First-principles data

PBEsol run on ordered PdGe₀.₅Si₀.₅ [P2₁], (100) surface, 14.8 Å thick finished: electron work function = 4.64 eV
PBE run on Bi2 Ge1 Te4, Sb_{Te} center (3-fold site) in a sheet, substitution level 1/16 (remark: doubtful) finished: electron work function = 5.22 eV
r2SCAN run on Ge2 Ni1 Pd1 [Pmn2₁], (100) surface, 7.0 Å thick finished: electron work function = 4.60 eV
PBEsol run on NbNiAl2 [I-4m2], (100) surface, 7.6 Å film finished: electron work function = 4.06 eV
PBEsol run on Mo2 Ta1 W1 [Fm3̄m], (110) surface, 4.5 Å thick finished: electron work function = 4.52 eV
PBEsol run on α-scandium, (101̄0) surface, 5.7 Å thick finished: electron work function = 3.50 eV; vs expt.: Sc (P63/mmc): work function 3.6 eV
PBE run on Cu1 Ru2 Ti1 [P4/mmm], (110) surface, 6.5 Å thick finished: electron work function = 4.46 eV
PBEsol run on ordered CuTe₀.₅Se₀.₅ [P6̄m2], (112̄0) surface, 10.1 Å thick finished: electron work function = 4.99 eV
PBEsol run on Ir1 V1, (110) surface slab, about 8 Å thick, with rhodium in place of the outermost iridium finished: electron work function = 4.69 eV
PBE run on Al5 Cu4 Ni1 [Cm], (010) surface, 6.1 Å thick finished: electron work function = 4.63 eV
PBEsol run on Ag1 Cu1 [P4/nmm], (110) surface, 4.0 Å thick (remark: doubtful: the k-mesh, or the interpolation on it, may be too coarse) finished: electron work function = 4.72 eV
PBEsol run on Ni1 Pd1 Sn2 [Pmn2₁], (100) surface, 5.8 Å thick finished: electron work function = 4.33 eV
PBEsol run on AlB2-type hafnium diboride [P6/mmm], (112̄0) surface, 10.9 Å thick finished: electron work function = 4.47 eV; vs expt.: HfB2 (P6/mmm): work function 3.6 eV (298 K)
LDA run on CoCuSi2 [Pmn21], (100) surface, 3.4 Å film finished: electron work function = 4.85 eV
PBE run on ordered Mg₁.₅Zn₀.₅In [P6̄2m], (010) surface, 14.9 Å thick finished: electron work function = 3.64 eV
optB88-vdW run on cubic tantalum carbide, (110) surface, 4.7 Å thick finished: electron work function = 4.51 eV; vs expt.: TaC (Fm-3m): work function 3.93 eV (298 K)
PBEsol run on WMoTe4, sheet finished: electron work function = 4.51 eV
LDA run on ordered AlAs₀.₅Sb₀.₅ [Cm], (010) surface, 10.6 Å thick finished: electron work function = 4.40 eV
PBEsol run on C1 Ge3 [P4̄m2], (100) surface, 16.3 Å thick finished: electron work function = 4.40 eV
optB86b-vdW+U run on Nb1 O4 Ti1 [Cmmm], (100) surface, 9.9 Å thick finished: electron work function = 4.92 eV
rev-vdW-DF2 run on 1T-chromium ditelluride, 2D sheet, 5 monolayers finished: electron work function = 5.29 eV
r2SCAN run on tetragonal diiron arsenide, (100) surface, 9.2 Å thick (remark: doubtful) finished: electron work function = 4.68 eV
r2SCAN run on C1 Ta1 W1 [P3m1], (112̄0) surface, 7.7 Å thick finished: electron work function = 3.92 eV
PBE run on TiVC2 [R-3m], (10-10) surface, 5.2 Å film finished: electron work function = 4.07 eV